the transition state for diffusion of O into the Al-terminated NiAl(100) surface, 1.5 O atoms/nm², between its most stable site up to 2.15 Å deep and that 2.15 to 4.3 Å deep / rev-vdW-DF2 / lower of the two O vibrational frequencies perpendicular to the path (host atoms fixed) 326 1/cm / O vibrational frequency (higher of two transverse modes, frozen lattice) 807 1/cm